Simulation summary

r²SCAN gives Ge2BO3Br (space group #150) (remark: doubtful) an effective mass of electrons of 1.16 mₑ.

rVV10 gives NiPb2F6 (space group #147) (constrained to the Sn2NiF6 lattice) a largest single-site spin moment (m_max) of 1.680 Bohr magnetons.